Compound	Symmetry	Case	measured	Theory	Remark	Result
ordered Sr1.5Ca0.5ZnWO6	P1	-	-	PET-OMAD-S (machine-learned potential)	-	volume 12.2 Å³/atom
ordered Na0.75Li0.25GaS2	P-4	-	-	HSE06@PBE	-	computed band gap 3.73 eV
MgZnO2	P4/mmm	(110) surface, 8.5 Å film	-	DFT-PBEsol	-	surface energy 0.87 J/m2
LiMgN	Pnma	-	-	MACE-MPA-0+D3(BJ) (machine-learned potential)	-	energy of formation -0.83 eV/atom
LiYGa4	P-6m2	neutral Y vacancy, 36-atom cell, from the pure elements	-	SCAN	doubtful: it includes the strain energy of another functional's geometry	defect formation energy 3.11 eV
NbNiSi	F-43m	-	-	DFT-PBE	-	density of states within about 0.2 eV of the Fermi level 0.953 states/eV per atom; mean Fermi velocity 3.057 10⁵ m/s
ordered In0.5Ga0.5Bi	R-3m	-	-	DFT-PBE	-	density of states within about 0.2 eV of the Fermi level 0.631 states/eV per atom; mean Fermi velocity 9.124 10⁵ m/s
CuPt-ordered In2AsSb	R3m	Te substituting for Sb, 1 in 7	-	PET-MAD-S 1.6 (machine-learned potential)	-	substitution energy -0.57 eV
HfZr2S6	P-3m1	neutral interstitial H (H_i), supercell size: 36 atoms, reference: pure elements	-	PET-OMat-S (machine-learned potential)	-	defect formation energy 0.62 eV
double perovskite Ba2ZnMoO6	-	N substitutional on O (N_O), 1/24 substitution	-	r²SCAN+D3(BJ)	-	substitution energy 5.14 eV
ordered MgGe0.5Si0.5O3	R3	neutral Ge antisite on the Si site (Ge_Si), supercell size: 40 atoms, reference: pure elements	-	MACE-MPA-0 (machine-learned potential)	-	defect formation energy 2.94 eV
RbAg4In6	P-6m2	Hg substitutional on Ag (Hg_Ag) (9-fold site), 8.33% Hg-doped	-	rev-vdW-DF2	-	density of states within about 0.4 eV of the Fermi level 0.379 states/eV per atom
ordered Ge0.25Si0.75O2	C2	neutral vacancy on the O sublattice (V_O) (site 3 of 4), supercell size: 24 atoms, reference: pure elements	-	DFT-PBEsol	-	defect formation energy 5.10 eV
InGa2SbAs2(11-20)	P3m1	6.4 Å thick	-	DFT-HSE06	-	ionization energy 5.28 eV
Bi3SbTe6	Cm	sheet, N = 2 layers	-	PBEsol+D3	-	electron affinity 4.51 eV
HgGaAlO4(11-20)	R3m	6.3 Å thick	-	DFT (LDA)	-	electron affinity 5.07 eV
TiNiSi4	P4/mmm	(101) surface, 9.5 Å film	-	DFT-r2SCAN	-	computed band gap 0.00 eV
TaAsO5	P4/nmm	neutral vacancy on the Ta sublattice (V_Ta), 28 atoms per supercell	-	DFT-PBE	-	mean outward shift of the defect site's first shell of neighbours -0.015 Å; largest shift of a host atom 0.094 Å
RuNbO4	Cmmm	-	-	DFT-PBEsol	-	lattice constant a 6.495 Å; lattice constant b 6.597 Å; lattice constant c 3.093 Å; density 6.465 g/cm³; mean distance to the nearest neighbour 1.997 Å; shortest distance between two atoms 1.991 Å
MnNiP	P-62m	Se substituting for P (next to 3 Mn and 6 Ni), 16.7% Se	-	DFT-PBEsol	-	density of states within about 0.4 eV of the Fermi level 0.698 states/eV per atom; spin polarisation near the Fermi level -38.15 %; net spin moment of the cell 13.36 μB; largest spin moment on one atom 2.208 μB
ordered HfSe1.5S0.5	Cm	sheet, N = 3 layers	-	PBE+rVV10L	-	ionization energy 5.57 eV
rock-salt ZnO	Fm-3m	-	ZnO (P63mc): band gap 3.2 eV (300 K)	DFT (LDA)	-	computed band gap 1.27 eV
ThGe2(100)	Cmmm	8.0 Å thick	-	SevenNet-l3i5 (machine-learned potential)	-	surface energy 0.87 J/m2
anti-Ruddlesden-Popper Sr4Sb2O	I4/mmm	-	-	DFT-PBE	-	computed smallest direct gap 1.022 eV